First-principles data

formula  space group  system  functional  remark  result
Cu4NiSi2S7(1 0 2) surface  P1, triclinic  terminated by Cu2.5NiSi2 (out of Cu4NiSi2), with 7 S beneath, from the bulk band edges  DFT (r2SCAN)  -  valence band maximum below the vacuum level 4.83 eV
Y2Ti3Si4(1 0 0) surface  P2_1/c, monoclinic  Si-terminated, with Y beneath  DFT (r2SCAN)  -  directionally averaged tensile surface stress 1.4 N/m
zinc-blende InP  F-43m  Se on P's site next to Sn on In's site  hybrid DFT (HSE06)  -  binding energy (p-type limit, EF = Ev, energy cost of separating the pair) -0.53 eV; binding energy (EF = Ev + Eg/2, energy cost of separating the pair) -0.53 eV; binding energy (n-type limit, EF = Ec, energy cost of separating the pair) -0.34 eV; binding energy (neutral defects, energy cost of separating the pair) -0.34 eV
ZrPtSi  Pnma  dilute Ni solute  DFT (r2SCAN)  it replaces Pt  dissolution energy at saturation 0.03 eV; volume change -4.1 Å³ per solute atom
CaRu2As2  I4/mmm, tetragonal  neutral As-site vacancy (VAs), As-rich  DFT (r2SCAN)  -  defect formation energy without geometry optimisation 4.46 eV; variation of the total magnetic moment 0.0 Bohr magnetons
BaCuBi(0001) surface  P6_3/mmc, hexagonal  terminated by half a layer of Ba, with CuBi beneath  r2SCAN+rVV10  -  workfunction 1.54 eV
SiO2  I-42d, tetragonal  N at the O position (NO)  r2SCAN with HSE06 band edges  -  free-to-bound emission linewidth at 300 K (hole capture in charge state -1) 0.87 eV
ZnO  -  S–Li complex (SO–LiZn)  hybrid DFT (HSE06)  -  total magnetic moment in charge state +1 0 Bohr magnetons; total magnetic moment in charge state -1 0 Bohr magnetons